r2SCAN+rVV10 with HSE06 band edges gives the TeO2/HfNBr vdW heterojunction (remark: this method failed a lab check: barrier for holes) an Ev(HfNBr) - Ev(TeO2) of -0.376 eV.

r2SCAN+rVV10 with HSE06 band edges gives the MoSTe/MoS2 vdW heterojunction (remark: this method failed a lab check: barrier for holes) an Ev(MoS2) - Ev(MoSTe) of -1.390 eV.

r2SCAN+rVV10 with HSE06 band edges gives the Mo0.25W0.75Se2/PtTeSe vdW heterojunction (remark: this method failed a lab check: barrier for holes) an Ev(PtTeSe) - Ev(Mo0.25W0.75Se2) of -0.258 eV.

r2SCAN+rVV10 with HSE06 band edges gives the GaSe/Bi2Te3 vdW heterojunction (remark: this method failed a lab check: barrier for holes) an Ev(Bi2Te3) - Ev(GaSe) of 0.731 eV.

r2SCAN+rVV10 with HSE06 band edges gives the PdS2/HfSe2 vdW heterojunction (remark: this method failed a lab check: barrier for holes) an Ev(HfSe2) - Ev(PdS2) of 0.341 eV.

r2SCAN+rVV10 with HSE06 band edges gives the SnSe2/Mo0.25W0.75S2 vdW heterojunction (remark: this method failed a lab check: barrier for holes) an Ev(Mo0.25W0.75S2) - Ev(SnSe2) of 0.533 eV.

r2SCAN+rVV10 with HSE06 band edges gives MoSeTe on WSSe (remark: this method failed a lab check: barrier for holes) an Ev(WSSe) - Ev(MoSeTe) of -0.202 eV.

r2SCAN+rVV10 with HSE06 band edges predicts that the WTeSe/PdS2 vdW heterojunction (remark: this method failed a lab check: barrier for holes) has an Ev(PdS2) - Ev(WTeSe) of -0.788 eV.